Within DFT (PBEsol), a cobalt-on-palladium substitution in C15 Pd2Sr (site fraction 1/16) is found to have a near-Fermi-level density of states (DOS, window half-width ≈ 0.4 eV) of 0.582 states/eV per atom.

A sheet of Ta3PtS8 was studied in DFT (PBEsol), where its near-Fermi-level density of states (DOS, window half-width ≈ 0.4 eV) equals 0.528 states/eV per atom.